Calculated properties

SiCl4 on hydroxylated α-cristobalite SiO2(101) with 4.9 Q3 silanols per nm², adsorbed without dissociation, 0.61/nm² by r2SCAN+rVV10 -> deformation energy of the surface 0.00 eV, deformation energy of the adsorbate 0.00 eV, interaction energy of the deformed adsorbate and surface -0.42 eV, nonlocal dispersion term of the adsorption energy -0.27 eV, zero-point energy change on adsorption 0.01 eV, highest harmonic wavenumber of the adsorbate 611 cm-1